MgAg2SiTe4 (Pc, #7) by r2SCAN → total magnetic moment per atom 0.00 μ_B/atom
Ta2Sn3TiAl2O16 (P2, #3) by r2SCAN → modulus of rigidity 99 GPa, Young's modulus (Y) 259 GPa
MoNbO4 (I41md, #109) by r2SCAN+U with independent particles and r2SCAN+U's gap, where absorption reaches 1 per μm (remark: by direct transitions alone, 0.08 eV above the indirect gap) → E(α = 1 μm⁻¹) 1.66 eV
ZnCuSeBr (R3m, #160) by rev-vdW-DF2 → V/N 23.2 Å3/atom
KTeO3 (Fm-3m, #225), gap: G0W0 by the Bethe-Salpeter equation (on r2SCAN's bands) → Eb^BSE (lowest singlet exciton) 0.117 eV, E(first bright exciton) − E(S1) 0.000 meV, splitting between the lowest singlet and the first non-dark singlet 0.000 meV, first bright exciton's total oscillator strength 3.78 per nm³, first bright exciton's oscillator strength in its most strongly absorbed polarisation 3.8 per nm³, exciton singlet–triplet splitting 46.3 meV
SnRuMn (P4/nmm, #129) by Meep, on r2SCAN → image contrast of the mask's dense lines 94.2 %, reticle-induced offset in best focus between two pitches 9.2 nm
Bi9Sb4As3 (R-3m, #166) by r2SCAN+rVV10 → compression modulus 62 GPa
Cu4O3 (I41/amd) by r2SCAN+U → calculated density 6.02 g/cm^3, energy relative to the most stable decomposition products 4 meV/atom [measured: density = 6.04 g/cm³ (paramelaconite, tetragonal)]
D8m pentamolybdenum trisilicide (111) surface by r2SCAN → E_surf 2.60 J/m^2
Pt2Pr (Fd-3m, #227) by a learned potential, harmonic, on a structure that the potential relaxed and DFT didn't → lowest Γ-point optical phonon frequency from a machine-learned potential (negative if imaginary) 54 cm-1, ω_max(Γ) (MLIP, no LO-TO splitting) 222 cm-1, lowest vibrational wavenumber among modes that double the unit cell (machine-learned force field, negative when imaginary) 47 cm-1, largest imaginary phonon frequency from a machine-learning potential (given as negative, 0 if none) 0 cm-1, highest phonon frequency from a machine-learned interatomic potential 222 cm-1, first moment of the normalised phonon DOS from a machine-learned potential 111 cm-1
Nb2LiO4 (Pnnm, #58) by r2SCAN (remark: the magnetic order is undecided) → total magnetic moment per atom 0.03 μ_B/atom
CdSrO2 (R-3m, #166) by r2SCAN → calculated density 6.49 g/cm^3, energy relative to the most stable decomposition products 23 meV/atom, cohesive energy per atom 4.24 eV/atom
NbTi2N4 (Cmmm, #65) by PBEsol → compression modulus 219 GPa
In2Ga3O7 (R-3m) by r2SCAN → V/N 11.5 Å3/atom
GaInSe3 (P61, #169) by r2SCAN+rVV10 → calculated density 5.26 g/cm^3, energy relative to the most stable decomposition products -10 meV/atom, cohesive energy per atom 3.44 eV/atom
SrBaB12O8N8 (C2, #5) by HSE06 → computed minimum direct energy gap 6.07 eV, calculated density 2.90 g/cm^3, energy relative to the most stable decomposition products 20 meV/atom
Hf2Th2P2O5 (I4/mmm, #139) by r2SCAN → V/N 17.6 Å3/atom
Be2LiK3F8 (P-3m1, #164) by r2SCAN → total magnetic moment per atom 0.00 μ_B/atom
α-Zr (P63/mmc), (10-13) surface by r2SCAN+D4 → E_surf 1.96 J/m^2 [measured: Zr (α (hcp), P63/mmc): mean surface energy = 1.9 J/m²]
PbHfTiSnO6 (R3m) by r2SCAN → computed band gap 2.39 eV
hexagonal hafnium diboride, spin-orbit: if heavy by the Boltzmann equation for a metal (r2SCAN, scaled by Ziman's formula, with PBEsol's spin-orbit correction) → phonon contribution to the resistivity at 77 K from Ziman's formula with the r2SCAN functional and any spin-orbit coupling (SOC) correction 0.46 μΩ-cm
MoCu3La4O12 (P21/m, #11), temperature: 300 by Boltzmann equation in PET-OMat, on a structure that the potential relaxed and DFT didn't → proportion of lattice thermal conductivity due to interband phonon tunnelling at room temperature (Boltzmann transport, machine-learned interatomic potential) 21.46 %, fractional four-phonon scattering rate Γ4/Γ_tot of heat-carrying phonons at room temperature from the Boltzmann transport equation (BTE) using an ML interatomic potential 7.8 %, phonon MFP at 50% of cumulative κL at room temperature from the Boltzmann transport equation with an MLIP 26.3 nm, a-axis lattice thermal conductivity at room temperature (BTE, machine-learned potential) 1.67 W/m·K, κ_lat along the b axis at room temperature from the phonon Boltzmann equation with a machine-learned potential 2.29 W/m·K, lattice thermal conductivity along the c axis at room temperature (BTE, MLIP) 1.90 W/m·K
Ba4GaAl5MoO16 (I-4m2) by PBEsol → calculated density 4.03 g/cm^3, energy relative to the most stable decomposition products 7 meV/atom
ZnBeSi2N4 (I-4) by r2SCANh → computed band gap 4.78 eV
Ba4PdAs2 (R-3m) by r2SCAN+rVV10 → compression modulus 34 GPa
PaOs3B (P63/mmc), (10-12) surface by r2SCAN+rVV10 → E_surf 2.97 J/m^2
BaFe2S3 (Pmc21) by r2SCAN → total magnetic moment per atom 0.00 μ_B/atom
Ru2GeSi (P21, #4) by r2SCAN → ΔEf -0.45 eV/atom
GdFeNi4 (Cmmm) by r2SCAN → V/N 13.8 Å3/atom
Tc5Si3 (110) surface (I4/mcm, #140) by PBEsol → E_surf 2.49 J/m^2
Pt3ZnO7 (Pmn21, #31) by r2SCAN+U → V/N 10.8 Å3/atom
BaPt3Zn2 (P6/mmm), (20-21) surface by r2SCAN+rVV10 → E_surf 1.43 J/m^2